First-principles data

According to PBEsol on r2SCAN geometries, Mg at an Cu site in a-Cu$_{50}$Zr$_{50}$ (mean over sites) (remark: not checked against measurements; a learned potential made the glass; only 1 site gave a value; sites were chosen for an easy hop of the host's atom) has a dopant–vacancy pair binding energy, adjacent Cu vacancy, positive if attractive of 0.43 eV. According to RPBE on r2SCAN geometries, Nb at an Cu site in a-Cu$_{50}$Ta$_{50}$ (mean over sites) (remark: not checked against measurements; a learned potential made the glass; only 1 site gave a value; sites were chosen for an easy hop of the host's atom) has a dopant–vacancy pair binding energy, adjacent Cu vacancy, positive if attractive of -0.15 eV and a migration barrier into a neighboring Cu vacancy of 0.55 eV.